Simulation summary

* aqueous silicon–hydrogen bond oxidation in the SiH$_2$(GeH$_3$)–H cluster model of SiGe with HO$_2$⁻ as the oxidizing agent, stepwise oxidative pathway, 1 M etchant, 3 added explicit waters: LC-ωPBE-D3(BJ)/SMD//B3LYP-D4 (remark: this method missed its lab check) free energy of the pre-reaction complex with respect to the isolated reactants at 25 °C 16.4 kJ mol⁻¹, Gibbs free energy change at 25 °C from the separated reactants to transition state 1 (Si-O bond-forming step) 36.6 kJ mol⁻¹, ΔG of the adduct intermediate with respect to the separate reactants at 25 °C 23.4 kJ mol⁻¹, Gibbs free energy change from the separate reactants to transition state 2 (O–H bond formation, Si–H and O–O bond rupture, H transfer) at 25 °C 106.3 kJ mol⁻¹, free energy of the product complex with respect to the isolated reactants at 25 °C -417.4 kJ mol⁻¹
* combined attack of HF and H$_3$O⁺ on a Si(OH)$_3$-NHBH$_2$ cluster representing SiBN with Si–N bond rupture in aqueous medium, associative reaction path, 1 M etchant as a preformed complex, 3 added explicit waters: LC-ωPBE-D3(BJ)/SMD//B3LYP-D4 (remark: this method missed its lab check) free energy of the pre-reaction complex with respect to the isolated reactants at 25 °C 28.5 kJ mol⁻¹, ΔG(separated reactants → TS1) for Si-F formation with 3 H transfers at 25 °C 66.5 kJ mol⁻¹, free energy of intermediate 1 (adduct) at 25 °C with respect to the separated reactants 22.7 kJ mol⁻¹, ΔG(separated reactants → TS2) at 25 °C with 2 H transfers in TS2 61.5 kJ mol⁻¹, G$_{rel}$ of intermediate 2 (adduct, 25 °C, reference: reactants at infinite separation) 54.8 kJ mol⁻¹, relative Gibbs energy of intermediate 3 (adduct, 25 °C, separated reactants = 0) 20.1 kJ mol⁻¹
* cleavage of the Si–Si bond in the Si cluster model SiH$_2$(SiH$_3$)-SiH$_3$ by aqueous F⁻, 3 additional explicit H₂O, etchant at 1 mol L⁻¹, associative reaction path: PBE0-D3(BJ)/SMD//B3LYP-D4 (remark: this method missed its lab check) free energy of the pre-reaction complex with respect to the isolated reactants at 25 °C 35.3 kJ mol⁻¹, Gibbs free energy change at 25 °C from the separated reactants to transition state 1 (Si-F bond-forming step) 71.8 kJ mol⁻¹, free energy of intermediate 1 (adduct) at 25 °C with respect to the separated reactants 64.0 kJ mol⁻¹, second-intermediate free energy referenced to the free reactants (bond broken, entering group bonded to the centre, 25 °C) 103.8 kJ mol⁻¹, ΔG‡ of TS3 for Si–O formation with H transfer at 25 °C, measured from the separated reactants 105.5 kJ mol⁻¹, free energy of the product complex with respect to the isolated reactants at 25 °C -5.2 kJ mol⁻¹
* HCl-induced splitting of GeCl$_2$(OH)-OGeH$_3$ (GeO$_2$ model cluster) at its Ge–O bond under aqueous conditions, associative reaction path, 1 M etchant as a preformed complex, 3 added explicit waters: PBE0-D3(BJ)/SMD//B3LYP-D4 (remark: this method missed its lab check) free energy of the pre-reaction complex with respect to the isolated reactants at 25 °C 9.2 kJ mol⁻¹, Gibbs free energy change at 25 °C from the separated reactants to transition state 1 (Ge-Cl bond-forming step) 31.8 kJ mol⁻¹, free energy of intermediate 1 (adduct) at 25 °C with respect to the separated reactants 28.0 kJ mol⁻¹, G$_{rel}$ of intermediate 2 (adduct, 25 °C, reference: reactants at infinite separation) 30.5 kJ mol⁻¹, Gibbs free energy change from the isolated reactants to transition state 3 (germanium–oxygen bond scission) at 25 °C 44.6 kJ mol⁻¹, free energy of the product complex with respect to the isolated reactants at 25 °C 23.0 kJ mol⁻¹
* the aqueous oxidation of the Si-Sn bond of SiH3-SnH3 (a cluster model of SiGeSn) by H2O2, 3 further explicit waters, etchant at 1 mol/L, multistep oxidation: LC-ωPBE-D3(BJ)/SMD//B3LYP-D4 (remark: this method missed its lab check) free energy of the pre-reaction complex with respect to the isolated reactants at 25 °C 31.8 kJ mol⁻¹, G$_{rel}$(TS1) for Si-O formation, Si-Sn scission and H transfer (T = 25 °C, separated reactants = 0) 112.6 kJ mol⁻¹, ΔG(separated reactants → intermediate) at 25 °C, with the bond cleaved and a new substituent on the central atom 104.6 kJ mol⁻¹, Gibbs energy of the second transition state relative to the separated reactants (Sn-O forms, O-O breaks and 2 H transfers, 25 °C) 150.5 kJ/mol, free energy of the product complex with respect to the isolated reactants at 25 °C -403.8 kJ mol⁻¹
* NH$_3$-induced splitting of Ga(OH)$_2$(H$_2$O)-OGa(OH)$_2$(H$_2$O) (Ga$_2$O$_3$ model cluster) at its Ga–O bond under aqueous conditions, 3 extra explicit H2O, [etchant] = 1 M, incoming ligand coordinates to the metal first: PBE0-D3(BJ)/SMD//B3LYP-D4 (remark: this method missed its lab check; includes the metal's uptake of water; the metal may hold too few waters; forms with a further bridge, which can be much lower, were left out) free energy of the pre-reaction complex with respect to the isolated reactants at 25 °C -27.6 kJ mol⁻¹, Gibbs free energy change at 25 °C from the separated reactants to transition state 1 (Ga-N bond-forming step) 14.8 kJ mol⁻¹, G$_{rel}$ of the intermediate after coordination of a new non-water ligand to the metal and before bond cleavage (25 °C, reference: separated reactants) -19.3 kJ mol⁻¹, ΔG$_{TS2}$ relative to the free reactants (Ga-O breaking, T = 25 °C) 8.8 kJ mol⁻¹, free energy of the product complex with respect to the isolated reactants at 25 °C -11.9 kJ mol⁻¹
* Si–O bond cleavage by HF in the low-k organosilicate cluster model Si(CH$_3$)$_2$F-OSiH$_3$ in aqueous solution, 3 additional explicit H₂O, etchant at 1 mol L⁻¹, associative reaction path: DLPNO-CCSD(T)/CBS//B3LYP-D4 plus ωB97M-V/SMD solvation (remark: this method missed its lab check) free energy of the pre-reaction complex with respect to the isolated reactants at 25 °C 34.1 kJ mol⁻¹, ΔG(separated reactants → TS1) for Si-F formation with 2 H transfers at 25 °C 80.1 kJ mol⁻¹, ΔG of the adduct intermediate with respect to the separate reactants at 25 °C 74.5 kJ mol⁻¹, Gibbs free energy of TS2 (Si–O bond cleavage with H transfer) relative to the separated reactants at 25 °C 76.4 kJ mol⁻¹, free energy of the product complex with respect to the isolated reactants at 25 °C 21.9 kJ mol⁻¹
* F⁻-mediated hydrolysis of the Si–O linkage in the SiO$_2$ model compound Si(OH)$_3$-OSiH$_3$ under aqueous conditions, 3 additional explicit H₂O, etchant at 1 mol L⁻¹, associative reaction path: ωB97M-V/C-PCM//B3LYP-D4 (remark: this method missed its lab check) free energy of the pre-reaction complex with respect to the isolated reactants at 25 °C 0.6 kJ mol⁻¹, Gibbs energy of activation for TS1 measured from the separated reactants (Si-O formation and H transfer, 25 °C) 65.9 kJ mol⁻¹, ΔG of the adduct intermediate with respect to the separate reactants at 25 °C 47.5 kJ mol⁻¹, Gibbs free energy of TS2 (Si–O bond cleavage with H transfer) relative to the separated reactants at 25 °C 64.5 kJ mol⁻¹, free energy of the product complex with respect to the isolated reactants at 25 °C 13.3 kJ mol⁻¹
* H$_3$O⁺-promoted hydrolysis of the Si–N bond of the Si3N4 model cluster Si(OH)$_3$-NHSiH$_3$ in water, 3 additional explicit H₂O, etchant at 1 mol L⁻¹, associative reaction path: DLPNO-CCSD(T)/CBS//B3LYP-D4 plus ωB97M-V/SMD solvation (remark: this method missed its lab check) free energy of the pre-reaction complex with respect to the isolated reactants at 25 °C 26.4 kJ mol⁻¹, Gibbs free energy change at 25 °C from the separated reactants to transition state 1 (Si-O bond-forming step) 37.9 kJ mol⁻¹, free energy of intermediate 1 (adduct) at 25 °C with respect to the separated reactants 22.3 kJ mol⁻¹, G$_{rel}$ of intermediate 2 (adduct, 25 °C, reference: reactants at infinite separation) 39.7 kJ mol⁻¹, Gibbs free energy change from the isolated reactants to transition state 3 (silicon–nitrogen bond scission) at 25 °C 48.2 kJ mol⁻¹, free energy of the product complex with respect to the isolated reactants at 25 °C -28.2 kJ mol⁻¹
* the aqueous cleavage of the Si-H bond of SiH2F-H by water, 3 further explicit waters, in pure water, associative path: LC-ωPBE-D3(BJ)/SMD//B3LYP-D4 (remark: this method missed its lab check) free energy of the pre-reaction complex with respect to the isolated reactants at 25 °C 22.5 kJ mol⁻¹, free energy of intermediate 1 (adduct) at 25 °C with respect to the separated reactants 17.3 kJ mol⁻¹, G$_{rel}$ of intermediate 2 (adduct, 25 °C, reference: reactants at infinite separation) 60.2 kJ mol⁻¹, Gibbs energy of the third transition state relative to the separated reactants (Si-H breaks and H transfer, 25 °C) 70.9 kJ/mol, free energy of the product complex with respect to the isolated reactants at 25 °C -66.6 kJ mol⁻¹
* Si–N bond cleavage in the silicon nitride cluster model Si(OH)$_3$-NHSiH$_3$ by HF with HCl in aqueous solution, associative reaction path, 1 M etchant as a preformed complex, 3 added explicit waters: r2SCAN-D4/SMD//B3LYP-D4 (remark: this method missed its lab check) free energy of the pre-reaction complex with respect to the isolated reactants at 25 °C 2.0 kJ mol⁻¹, Gibbs energy of activation for TS1 measured from the separated reactants (Si-F formation and H transfer, 25 °C) 21.7 kJ mol⁻¹, ΔG of the adduct intermediate with respect to the separate reactants at 25 °C -22.9 kJ mol⁻¹, ΔG$_{TS2}$ relative to the free reactants (Si-N breaking, T = 25 °C) -9.2 kJ mol⁻¹, free energy of the product complex with respect to the isolated reactants at 25 °C -77.5 kJ mol⁻¹
* HCl-induced splitting of Ge(OH)$_3$-OGe(OH)$_3$ (GeO$_2$ model cluster) at its Ge–O bond under aqueous conditions, associative reaction path, 1 M etchant as a preformed complex, 3 added explicit waters: PBE0-D3(BJ)/SMD//B3LYP-D4 (remark: this method missed its lab check) free energy of the pre-reaction complex with respect to the isolated reactants at 25 °C -0.5 kJ mol⁻¹, free energy of intermediate 1 (adduct) at 25 °C with respect to the separated reactants 21.3 kJ mol⁻¹, G$_{rel}$ of intermediate 2 (adduct, 25 °C, reference: reactants at infinite separation) 18.0 kJ mol⁻¹, Gibbs free energy change from the isolated reactants to transition state 3 (germanium–oxygen bond scission) at 25 °C 26.3 kJ mol⁻¹, free energy of the product complex with respect to the isolated reactants at 25 °C 3.5 kJ mol⁻¹
* H$_3$O⁺-mediated hydrolytic rupture of the Ta–N bond of the oxidized tantalum nitride surface model TaO(OH)$_2$-NHTaO(OH)$_2$ in aqueous acid, 3 extra explicit H2O, [etchant] = 1 M, hydrolysis pathway: r2SCAN-D4/SMD//B3LYP-D4 (remark: this method missed its lab check; includes the metal's uptake of water; the metal may hold too few waters; forms with a further bridge, which can be much lower, were left out) free energy of the pre-reaction complex with respect to the isolated reactants at 25 °C -97.7 kJ mol⁻¹, ΔG‡ (Ta–N cleavage, 25 °C, vs. separated reactants) -57.7 kJ mol⁻¹, free energy of the product complex with respect to the isolated reactants at 25 °C -120.0 kJ mol⁻¹
* silicon–chlorine bond scission in Si(OH)$_3$-Cl on reaction with HF$_2$⁻ under aqueous conditions, 3 additional explicit H₂O, etchant at 1 mol L⁻¹, associative reaction path: PBE0-D3(BJ)/SMD//B3LYP-D4 (remark: this method missed its lab check) free energy of the pre-reaction complex with respect to the isolated reactants at 25 °C 1.2 kJ mol⁻¹, Gibbs energy of activation for TS1 measured from the separated reactants (Si-F formation and H transfer, 25 °C) 34.4 kJ mol⁻¹, ΔG of the adduct intermediate with respect to the separate reactants at 25 °C 0.4 kJ mol⁻¹, ΔG$_{TS2}$ relative to the free reactants (Si-Cl breaking, T = 25 °C) 5.3 kJ mol⁻¹, free energy of the product complex with respect to the isolated reactants at 25 °C -64.6 kJ mol⁻¹
* Al–O bond cleavage in AlF$_2$(H$_2$O)-OAl(OH)$_2$(H$_2$O) (a cluster model of Al$_2$O$_3$) by F⁻ in aqueous solution, 3 extra explicit H2O, [etchant] = 1 M, incoming ligand coordinates to the metal first: ωB97M-V/SMD//B3LYP-D4 (remark: this method missed its lab check; includes the metal's uptake of water; the metal may hold too few waters; forms with a further bridge, which can be much lower, were left out) free energy of the pre-reaction complex with respect to the isolated reactants at 25 °C -10.3 kJ mol⁻¹, Gibbs energy of activation for TS1 measured from the separated reactants (Al-F formation and H transfer, 25 °C) 13.4 kJ mol⁻¹, G$_{rel}$ of the intermediate after coordination of a new non-water ligand to the metal and before bond cleavage (25 °C, reference: separated reactants) -55.1 kJ mol⁻¹, ΔG$_{TS2}$ relative to the free reactants (Al-O breaking, T = 25 °C) -16.6 kJ mol⁻¹, free energy of the product complex with respect to the isolated reactants at 25 °C -31.7 kJ mol⁻¹
* Si–O bond-breaking reaction between H$_3$PO$_4$ and the borosilicate glass model anion Si(OH)$_3$-OB(OH)$_3$⁻ under aqueous conditions, 3 additional explicit H₂O, etchant at 1 mol L⁻¹, associative reaction path: LC-ωPBE-D3(BJ)/SMD//B3LYP-D4 (remark: this method missed its lab check) free energy of the pre-reaction complex with respect to the isolated reactants at 25 °C -10.1 kJ mol⁻¹, Gibbs free energy change at 25 °C from the separated reactants to transition state 1 (Si-O bond-forming step) 43.2 kJ mol⁻¹, free energy of intermediate 1 (adduct) at 25 °C with respect to the separated reactants 36.2 kJ mol⁻¹, ΔG‡(TS2, H transfer) measured from the separated reactants at 25 °C 45.3 kJ mol⁻¹, G$_{rel}$ of intermediate 2 (adduct, 25 °C, reference: reactants at infinite separation) 19.1 kJ mol⁻¹, G(TS3, Si-O breaking + H transfer) − G(separated reactants) at 25 °C 29.5 kJ mol⁻¹
* the aqueous cleavage of the Si-N bond of Si(NH2)(OH)2-N(SiH3)2 (a cluster model of silicon nitride) by OH⁻, 3 further explicit waters, etchant at 1 mol/L, associative path: r2SCAN-D4/SMD//B3LYP-D4 (remark: this method missed its lab check) free energy of the pre-reaction complex with respect to the isolated reactants at 25 °C -13.0 kJ mol⁻¹, Gibbs energy of activation for TS1 measured from the separated reactants (Si-O formation and H transfer, 25 °C) 38.7 kJ mol⁻¹, free energy of intermediate 1 (adduct) at 25 °C with respect to the separated reactants 16.1 kJ mol⁻¹, ΔG‡(TS2, H transfer) measured from the separated reactants at 25 °C 24.8 kJ mol⁻¹, G$_{rel}$ of intermediate 2 (adduct, 25 °C, reference: reactants at infinite separation) 12.6 kJ mol⁻¹, relative Gibbs energy of intermediate 3 (adduct, 25 °C, separated reactants = 0) -5.9 kJ mol⁻¹
* splitting of the Ge-Ge bond by HCl under aqueous conditions in the GeH$_2$(GeH$_3$)-GeH$_3$ cluster representing germanium, 3 more waters included explicitly, 1 mol dm⁻³ etchant with its components already associated, proceeds directly with no adduct: ωB97M-V/SMD//B3LYP-D4 (remark: this method missed its lab check) free energy of the pre-reaction complex with respect to the isolated reactants at 25 °C 26.5 kJ mol⁻¹, relative free energy of the TS (Ge-Cl formation, Ge-Ge cleavage and 2 H transfers, separated reactants = 0, 25 °C) 141.7 kJ mol⁻¹, free energy of the product complex with respect to the isolated reactants at 25 °C 11.6 kJ mol⁻¹
* attack of aqueous F⁻, accompanied by NH$_4$⁺, on SiO$_2$ (modeled by the Si(OSiH$_3$)(OH)$_2$-OSiH$_3$ cluster) with rupture of the Si–O bond, associative reaction path, 1 M etchant as a preformed complex, 3 added explicit waters: PBE0-D3(BJ)/SMD//B3LYP-D4 (remark: this method missed its lab check) free energy of the pre-reaction complex with respect to the isolated reactants at 25 °C 7.6 kJ mol⁻¹, Gibbs free energy change at 25 °C from the separated reactants to transition state 1 (Si-F bond-forming step) 41.7 kJ mol⁻¹, ΔG of the adduct intermediate with respect to the separate reactants at 25 °C 28.2 kJ mol⁻¹, ΔG$_{TS2}$ relative to the free reactants (Si-O breaking, T = 25 °C) 65.0 kJ mol⁻¹, free energy of the product complex with respect to the isolated reactants at 25 °C 23.4 kJ mol⁻¹
* hydrolytic Si–N scission mediated by aqueous HF in a SiF$_3$-NHSiH$_3$ cluster representing silicon nitride, 3 additional explicit H₂O, etchant at 1 mol L⁻¹, associative reaction path: DLPNO-CCSD(T)/CBS//B3LYP-D4 plus ωB97M-V/SMD solvation (remark: this method missed its lab check) free energy of the pre-reaction complex with respect to the isolated reactants at 25 °C 34.1 kJ mol⁻¹, free energy of intermediate 1 (adduct) at 25 °C with respect to the separated reactants 32.7 kJ mol⁻¹, ΔG(separated reactants → TS2) at 25 °C with 4 H transfers in TS2 39.0 kJ mol⁻¹, G$_{rel}$ of intermediate 2 (adduct, 25 °C, reference: reactants at infinite separation) -4.2 kJ mol⁻¹, free energy of the product complex with respect to the isolated reactants at 25 °C -31.2 kJ mol⁻¹
* the aqueous cleavage of the Si-O bond of Si(OH)F2-OSiH3 (a cluster model of SiO2) by water (helped by NH3), 3 further explicit waters, etchant at 1 mol/L, associative path: r2SCAN-D4/SMD//B3LYP-D4 (remark: this method missed its lab check) free energy of the pre-reaction complex with respect to the isolated reactants at 25 °C -12.1 kJ mol⁻¹, Gibbs energy of activation for TS1 measured from the separated reactants (Si-O formation and H transfer, 25 °C) 28.2 kJ mol⁻¹, ΔG of the adduct intermediate with respect to the separate reactants at 25 °C -25.5 kJ mol⁻¹, ΔG$_{TS2}$ relative to the free reactants (Si-O breaking, T = 25 °C) 26.7 kJ mol⁻¹, free energy of the product complex with respect to the isolated reactants at 25 °C -6.6 kJ mol⁻¹
* HF-induced splitting of Ga(OH)$_2$(H$_2$O)-AsH$_2$ (GaAs model cluster) at its Ga–As bond under aqueous conditions, 3 extra explicit H2O, [etchant] = 1 M, incoming ligand coordinates to the metal first: ωB97M-V/SMD//B3LYP-D4 (remark: this method missed its lab check; includes the metal's uptake of water; the metal may hold too few waters) free energy of the pre-reaction complex with respect to the isolated reactants at 25 °C -6.1 kJ mol⁻¹, Gibbs free energy change at 25 °C from the separated reactants to transition state 1 (Ga-F bond-forming step) 31.0 kJ mol⁻¹, relative free energy ΔG of IM1 at 25 °C (bond still intact, new ligand other than water at the metal centre, separated reactants taken as zero) -27.2 kJ mol⁻¹, ΔG‡(TS2, H transfer) measured from the separated reactants at 25 °C 53.2 kJ mol⁻¹, free energy of intermediate 2, with the bond unbroken and a new non-aqua ligand on the metal centre, relative to the isolated reactants at 25 °C -0.1 kJ mol⁻¹, Gibbs free energy change from the isolated reactants to transition state 3 (gallium–arsenic bond scission) at 25 °C 1.7 kJ mol⁻¹
* the aqueous cleavage of the Si-N bond of Si(OSiH3)2(NH2)-NHSiH3 (a cluster model of silicon oxynitride) by HF with H3O⁺, 3 further explicit waters, etchant at 1 mol/L, its parts already together, associative path: PBE0-D3(BJ)/SMD//B3LYP-D4 (remark: this method missed its lab check) free energy of the pre-reaction complex with respect to the isolated reactants at 25 °C -14.1 kJ mol⁻¹, ΔG(separated reactants → TS1) for Si-F formation with 2 H transfers at 25 °C 6.7 kJ mol⁻¹, free energy of intermediate 1 (adduct) at 25 °C with respect to the separated reactants -43.8 kJ mol⁻¹, ΔG‡(TS2, H transfer) measured from the separated reactants at 25 °C -30.0 kJ mol⁻¹, G$_{rel}$ of intermediate 2 (adduct, 25 °C, reference: reactants at infinite separation) -48.5 kJ mol⁻¹, Gibbs energy of the third activated complex (Si-O bond forming) minus the summed Gibbs energies of the individual reactants at 25 °C -29.5 kJ mol⁻¹
* aqueous cleavage of the Si-O bond of Si(OSiH3)2(OH)-OSiH3 (a cluster model of SiO2) by water (helped by NH4⁺), 3 additional explicit H₂O, etchant at 1 mol L⁻¹, associative reaction path: ωB97M-V/SMD//B3LYP-D4 (remark: this method missed its lab check) free energy of the pre-reaction complex with respect to the isolated reactants at 25 °C 25.2 kJ mol⁻¹, free energy of intermediate 1 (adduct) at 25 °C with respect to the separated reactants 87.9 kJ mol⁻¹, G$_{rel}$ of intermediate 2 (adduct, 25 °C, reference: reactants at infinite separation) 78.6 kJ mol⁻¹, free energy of the product complex with respect to the isolated reactants at 25 °C 35.0 kJ mol⁻¹
* aqueous Si-O scission with H$_2$F$_3$⁻ as the etching species (Si(OSiH$_3$)F$_2$-OSiH$_3$ cluster for SiO$_2$), 3 additional explicit H₂O, etchant at 1 mol L⁻¹, associative reaction path: LC-ωPBE-D3(BJ)/SMD//B3LYP-D4 (remark: this method missed its lab check) free energy of the pre-reaction complex with respect to the isolated reactants at 25 °C 27.9 kJ mol⁻¹, Gibbs energy of activation for TS1 measured from the separated reactants (Si-F formation and H transfer, 25 °C) 40.0 kJ mol⁻¹, free energy of intermediate 1 (adduct) at 25 °C with respect to the separated reactants 12.4 kJ mol⁻¹, Gibbs energy at 25 °C of the 2nd TS (Si–F bond formation, 2 hydrogen transfers) minus that of the separated reactants 37.7 kJ mol⁻¹, G$_{rel}$ of intermediate 2 (adduct, 25 °C, reference: reactants at infinite separation) 9.5 kJ mol⁻¹, relative Gibbs energy of intermediate 3 (adduct, 25 °C, separated reactants = 0) 9.4 kJ mol⁻¹
* the aqueous cleavage of the Si-O bond of Si(OH)2F-OSi(OH)3 (a cluster model of SiO2) by OH⁻, 2 further explicit waters, etchant at 1 mol/L, associative path: ωB97M-V/C-PCM//B3LYP-D4 (remark: this method missed its lab check) free energy of the pre-reaction complex with respect to the isolated reactants at 25 °C -56.7 kJ mol⁻¹, Gibbs energy of activation for TS1 measured from the separated reactants (Si-O formation and H transfer, 25 °C) -18.0 kJ mol⁻¹, ΔG of the adduct intermediate with respect to the separate reactants at 25 °C -68.8 kJ mol⁻¹, ΔG$_{TS2}$ relative to the free reactants (Si-O breaking, T = 25 °C) -23.9 kJ mol⁻¹, free energy of the product complex with respect to the isolated reactants at 25 °C -43.0 kJ mol⁻¹
* the aqueous cleavage of the In-As bond of In(OH)2(H2O)-AsH2 (a cluster model of InAs) by HCl, 3 further explicit waters, etchant at 1 mol/L, its parts already together, a path on which the metal first binds the new group: ωB97M-V/C-PCM//B3LYP-D4 (remark: this method missed its lab check; includes the metal's uptake of water; the metal may hold too few waters) free energy of the pre-reaction complex with respect to the isolated reactants at 25 °C -55.3 kJ mol⁻¹, Gibbs free energy change at 25 °C from the separated reactants to transition state 1 (In-Cl bond-forming step) -54.1 kJ mol⁻¹, relative free energy ΔG of IM1 at 25 °C (bond still intact, new ligand other than water at the metal centre, separated reactants taken as zero) -93.1 kJ mol⁻¹, ΔG‡(TS2, H transfer) measured from the separated reactants at 25 °C 25.4 kJ mol⁻¹, free energy of intermediate 2, with the bond unbroken and a new non-aqua ligand on the metal centre, relative to the isolated reactants at 25 °C -28.7 kJ mol⁻¹, Gibbs free energy change from the isolated reactants to transition state 3 (indium–arsenic bond scission) at 25 °C -17.6 kJ mol⁻¹
* splitting of the Si–Br bond in SiH$_2$(SiH$_3$)–Br (a cluster mimicking Si after halogen-based etching) by molecular water under aqueous conditions, model with 3 extra explicit waters, reacting associatively in pure water: r2SCAN-D4/SMD//B3LYP-D4 (remark: this method missed its lab check) free energy of the pre-reaction complex with respect to the isolated reactants at 25 °C 23.2 kJ mol⁻¹, ΔG of the adduct intermediate with respect to the separate reactants at 25 °C 7.5 kJ mol⁻¹, free energy of the product complex with respect to the isolated reactants at 25 °C -20.1 kJ mol⁻¹
* aqueous-phase Si–N bond cleavage by H2O in the silicon nitride model cluster Si(NH$_2$)$_2$F-NHSiH$_3$, model with 4 extra explicit waters, reacting associatively in pure water: r2SCAN-D4/SMD//B3LYP-D4 (remark: this method missed its lab check) free energy of the pre-reaction complex with respect to the isolated reactants at 25 °C 12.2 kJ mol⁻¹, Gibbs free energy change at 25 °C from the separated reactants to transition state 1 (Si-O bond-forming step) 34.8 kJ mol⁻¹, free energy of intermediate 1 (adduct) at 25 °C with respect to the separated reactants 23.1 kJ mol⁻¹, G$_{rel}$ of intermediate 2 (adduct, 25 °C, reference: reactants at infinite separation) 39.0 kJ mol⁻¹, relative Gibbs energy of intermediate 3 (adduct, 25 °C, separated reactants = 0) -29.6 kJ mol⁻¹, ΔG(isolated reactants → H-transfer TS4) at 25 °C 15.3 kJ mol⁻¹
* the aqueous cleavage of the Si-O bond of SiF2-O in the ring SiF2O(SiH2O) (a cluster model of strained SiO2) by HF2⁻, 3 further explicit waters, etchant at 1 mol/L, associative path: PBE0-D3(BJ)/SMD//B3LYP-D4 (remark: this method missed its lab check) free energy of the pre-reaction complex with respect to the isolated reactants at 25 °C 29.7 kJ mol⁻¹, free energy of intermediate 1 (adduct) at 25 °C with respect to the separated reactants -38.4 kJ mol⁻¹, ΔG(separated reactants → TS2) at 25 °C with 2 H transfers in TS2 -36.7 kJ mol⁻¹, G$_{rel}$ of intermediate 2 (adduct, 25 °C, reference: reactants at infinite separation) -53.8 kJ mol⁻¹, Gibbs energy of the third transition state relative to the separated reactants (Si-F forms, Si-O breaks and 4 H transfers, 25 °C) -11.1 kJ/mol, free energy of the product complex with respect to the isolated reactants at 25 °C -134.7 kJ mol⁻¹
* the aqueous cleavage of the Si-Sn bond of Si(OH)3-SnH3 (a cluster model of SiGeSn) by F⁻, 3 further explicit waters, etchant at 1 mol/L, associative path: r2SCAN-D4/SMD//B3LYP-D4 (remark: this method missed its lab check) free energy of the pre-reaction complex with respect to the isolated reactants at 25 °C 5.7 kJ mol⁻¹, Gibbs free energy change at 25 °C from the separated reactants to transition state 1 (Si-F bond-forming step) 29.7 kJ mol⁻¹, free energy of intermediate 1 (adduct) at 25 °C with respect to the separated reactants 10.8 kJ mol⁻¹, second-intermediate free energy referenced to the free reactants (bond broken, entering group bonded to the centre, 25 °C) -51.2 kJ mol⁻¹, Gibbs free energy change at 25 °C from the isolated reactants to the third transition state (transfer of hydrogen) -15.5 kJ mol⁻¹, free energy of the product complex with respect to the isolated reactants at 25 °C -65.7 kJ mol⁻¹
* aqueous cleavage of the Hf-O bond of Hf(OH)3-OTi(OH)3 (a cluster model of doped or mixed HfO2) by HF2⁻, 3 extra explicit H2O, [etchant] = 1 M, incoming ligand coordinates to the metal first: ωB97M-V/C-PCM//B3LYP-D4 (remark: this method missed its lab check; includes the metal's uptake of water; the metal may hold too few waters; forms with a further bridge, which can be much lower, were left out) free energy of the pre-reaction complex with respect to the isolated reactants at 25 °C -34.2 kJ mol⁻¹, relative free energy ΔG of IM1 at 25 °C (bond still intact, new ligand other than water at the metal centre, separated reactants taken as zero) -124.1 kJ mol⁻¹, Gibbs energy at 25 °C of the second transition state, where the hafnium–fluorine bond forms, referenced to infinitely separated reactants -69.0 kJ mol⁻¹, free energy of intermediate 2, with the bond unbroken and a new non-aqua ligand on the metal centre, relative to the isolated reactants at 25 °C -164.6 kJ mol⁻¹, ΔG(separated reactants → TS3) at 25 °C with 3 H transfers in TS3 -86.1 kJ mol⁻¹, free-energy change from the separated reactants to the third intermediate at 25 °C (scissile bond intact, incoming non-water group coordinated to the metal) -129.7 kJ mol⁻¹